{"compound": "ZnCl₂(100) (δ polymorph)", "system": "reaction Zn* + 2 Cl* + 2 Htfac(g) → Zn vacancy + Zn(tfac)2(g) + 2 HCl(g) (tfac = trifluoroacetylacetonate) at a top Zn atom (originally bonded to 4 Cl), 1.82 nm² slab cell", "method": "RPBE//r2SCAN+rVV10", "remark": "r2SCAN+rVV10 missed its lab check on which materials etch", "overall reaction energy per atom removed [eV]": 1.82}
{"compound": "HfF4(-111)", "system": "reaction Hf* + 4 F* + 4 SiCl4(g) → Hf vacancy + HfCl4(g) + 4 SiFCl3(g) at a top Hf atom (originally bonded to 6 F), 1.78 nm² cell", "method": "rev-vdW-DF2//r2SCAN+rVV10", "remark": "r2SCAN+rVV10 missed its lab check on which materials etch", "overall reaction energy per atom removed [eV]": 1.27}
{"compound": "ScF₃ (100) facet at its site of sixfold coordination", "system": "reaction Sc* + 3 F* + 3 CH3OH(g) → Sc vacancy + Sc(OCH3)3(g) + 3 HF(g) at a top Sc atom (originally bonded to 6 F), 1.62 nm² slab cell", "method": "ωB97M-V//r2SCAN+rVV10", "remark": "r2SCAN+rVV10 missed its lab check on which materials etch; includes a rearrangement of the surface; the vacancy's form may be peculiar to r2SCAN+rVV10", "overall reaction energy per atom removed [eV]": 6.18}
{"compound": "CuCl(110)", "system": "reaction Cu* + Cl* + Hdmae(g) → Cu vacancy + Cu(dmae)(g) + HCl(g) (dmae = 2-dimethylaminoethoxide) at a top Cu atom (originally bonded to 3 Cl), 1.60 nm² slab cell", "method": "ωB97M-V//r2SCAN+rVV10", "remark": "r2SCAN+rVV10 missed its lab check on which materials etch; the whole slab distorted, so it may not be the real surface", "overall reaction energy per atom removed [eV]": 3.68}
{"compound": "InF₃(011̄2)", "system": "reaction In* + 3 F* + 2 PEt3(g) → In vacancy + InF3(PEt3)2(g) at a top In atom (originally bonded to 6 F), 1.17 nm² slab cell", "method": "rev-vdW-DF2//r2SCAN+rVV10", "remark": "not checked against measurements", "overall reaction energy per atom removed [eV]": 1.51}
{"compound": "LiF(100)", "system": "reaction Li* + F* + N2H4(g) → Li vacancy + LiF(N2H4)(g) at a top Li atom (originally bonded to 5 F), 1.18 nm² slab cell", "method": "ωB97M-V//r2SCAN+rVV10", "remark": "not checked against measurements", "overall reaction energy per atom removed [eV]": 3.06}
{"compound": "NiF₂(110)", "system": "reaction Ni* + 2 F* + 2 pyridine(g) → Ni vacancy + NiF2(py)2(g) (py = pyridine) at a top Ni atom (originally bonded to 5 F), 1.20 nm² slab cell", "method": "HSE06-D3(BJ)//r2SCAN+rVV10", "remark": "not checked against measurements; a structure isn't fully relaxed; another spin state is close in energy", "overall reaction energy per atom removed [eV]": 2.65}
{"compound": "GaF₃(011̄2) at its fivefold site", "system": "reaction Ga* + 3 F* + Hdmae(g) → Ga vacancy + GaF2(dmae)(g) + HF(g) (dmae = 2-dimethylaminoethoxide) at a top Ga atom (originally bonded to 5 F), 2.01 nm² slab cell", "method": "ωB97M-V//r2SCAN+rVV10", "remark": "r2SCAN+rVV10 missed its lab check on which materials etch", "overall reaction energy per atom removed [eV]": 3.48}
{"compound": "α-PdCl2(110)", "system": "reaction Pd* + 2 Cl* + 2 N2H4(g) → Pd vacancy + PdCl2(N2H4)2(g) at a top Pd atom (originally bonded to 4 Cl), 1.55 nm² cell", "method": "HSE06-D3(BJ)//r2SCAN+rVV10", "remark": "not checked against measurements", "overall reaction energy per atom removed [eV]": 1.60}
{"compound": "adsorbate-free NiO(100)", "system": "reaction Ni* + 2 HCl(g) + PMe3(g) → Ni vacancy holding 2 H + NiCl2(PMe3)(g) at a top Ni atom (originally bonded to 5 O), 1.38 nm² slab cell", "method": "rev-vdW-DF2//r2SCAN+rVV10", "remark": "not checked against measurements; a structure isn't fully relaxed; another spin state is close in energy", "overall reaction energy per atom removed [eV]": -1.76}
{"compound": "LaCl₃ in its bulk form", "space_group": "P63/m", "system": "etch reaction LaCl3(s) + H2O(g) → LaCl2(OH)(g) + HCl(g)", "method": "ωB97M-V//r2SCAN+rVV10", "remark": "only r2SCAN+rVV10 has a lab check's verdict", "overall reaction energy per atom removed [eV]": 4.28}
{"compound": "fluorinated monoclinic HfO2(-111), with 18.3 F per nm²", "system": "reaction Hf* + 4 F* + 2 H2O(g) → Hf vacancy + HfF2(OH)2(g) + 2 HF(g) at a top Hf atom (originally bonded to 6 F; already out on the surface, 6.3 Å from its lattice site), in a rebuilt form of the surface, 1.31 nm² cell", "method": "r2SCAN+rVV10", "remark": "this method missed its lab check on which materials etch; the surface has many rebuilt forms, and lower ones may exist; the surface is metastable, as it has a lower form", "overall reaction energy per atom removed [eV]": 3.63}